Calculated properties

C12H4I4Se2S4 in P-1
functional: HSE06+D3(BJ)
remark: doubtful: the gap is so narrow that the bands may be inverted
effective mass of electrons: 0.70 m0

TiTaO4 in I-4m2, no. 119, +1.6% biaxial strain parallel to (001), zero out-of-plane strain
functional: GGA-PBEsol
electronic density of states near the Fermi level (within about 0.2 eV): 0.683 states/eV per atom
DOS spin polarization near EF: 81.68 %
highest spin moment of any atom: 0.589 μ_B
E(ε) − E(0): 9.610 meV atom⁻¹
mean in-plane stress (negative in compression): 7.919 GPa

BaIn2B2O7 in Cmcm
functional: GGA-PBEsol
effective mass of electrons: 0.43 m0

Ni6AgCu in C2/m, no. 12
functional: GGA-PBEsol
remark: without LO-TO splitting
maximum zone-center phonon frequency (no LO-TO splitting): 286 cm⁻¹

Mn5CuGe2 in Amm2, -2% uniaxial strain along [010]
functional: r²SCAN
unit cell dimension a: 4.435 Å
lattice parameter b: 5.253 Å
c: 9.438 Å
mass density: 7.304 g/cm3
⟨dNN⟩: 2.618 Å
shortest Ge–X distance (X in the first shell): 2.626 Å

VCoFe in P4/nmm, no. 129
functional: GGA-PBEsol
V/N: 11.2 Å3/atom

HfNi4Li in F-43m, no. 216
functional: HISS+SOC
computed band gap: 0.00 eV

U2NiCdSn2 in P-6m2
functional: SOGGA11
magnetization M: 0.00 μB per atom

CH7N7O4 in Pc, no. 7, (001) biaxial strain, ε = -2%
functional: HSE06+D3(BJ)
remark: doubtful: the cell isn't fully relaxed
effective mass of electrons: 5.92 m0

BaYAgSe3 in Cmcm, no. 63, (001) biaxial strain, ε = +2%
functional: HSE
computed minimum vertical band gap: 2.427 eV

RbGeBiI6 in P312, no. 149
functional: GGA-PBEsol
V/N: 45.9 Å3/atom

Y2BiC2 in I4/mmm, no. 139
functional: r²SCAN
heat of formation: 0.18 eV/atom